Computed values

crystal, symmetry, case, theory, remark, result
CsCaH3, Pm-3m, +2% biaxial strain in the (111) plane, GGA-PBEsol, -, hole effective mass (harmonic mean over directions) 0.811 m_0; ΔE vs. the undeformed cell 2.420 meV atom⁻¹; mean in-plane stress σ∥ (positive = tensile) 1.093 GPa
hafnium zirconium titanium oxide (HfZr₂TiO₈), C222, "+3% biaxial strain in the (001) plane, other dimensions held", r²SCAN, doubtful, hole effective mass (harmonic mean over directions) 3.603 m_0
Ge₂STe, Cm, "+2% biaxial strain in the (001) plane, other dimensions held", GGA-PBEsol, doubtful, hole effective mass (harmonic mean over directions) 0.194 m_0
AgBO₂, P2₁/c, -, GGA-PBEsol, doubtful, hole effective mass (harmonic mean over directions) 3.509 m_0
SnSi₅Ge₆, C2, +2% biaxial strain in the (010) plane, r²SCAN, -, hole effective mass (harmonic mean over directions) 0.118 m_0; ΔE vs. the undeformed cell 8.012 meV atom⁻¹; mean in-plane stress σ∥ (positive = tensile) 2.789 GPa
Mg₂PI, R3m, -, GGA-PBEsol, doubtful, hole effective mass (harmonic mean over directions) 0.427 m_0
Pt₅Ti₅Ge₃Si₂, R3m, +2.4% biaxial strain in the (0001) plane, GGA-PBEsol, -, hole effective mass (harmonic mean over directions) 0.670 m_0; ΔE vs. the undeformed cell 18.29 meV atom⁻¹; mean in-plane stress σ∥ (positive = tensile) 7.099 GPa
HfO2, P42/nmc, -3.6% biaxial strain in the (100) plane, DFT-LDA, doubtful, hole effective mass (harmonic mean over directions) 3.040 m_0
Pb2HfSnO6, I4mm, at 4 GPa, GGA-PBEsol, -, hole effective mass (harmonic mean over directions) 0.618 m_0
SnSiO₄, C2, -, GGA-PBEsol, doubtful, hole effective mass (harmonic mean over directions) 6.634 m_0
HfZrPbSnO₆, Imm2, -, GGA-PBEsol, -, hole effective mass (harmonic mean over directions) 0.594 m_0
potassium lanthanum zirconium oxide (KLaZr₂O₆), P4/mmm, -, DFT-LDA, doubtful, hole effective mass (harmonic mean over directions) 1.594 m_0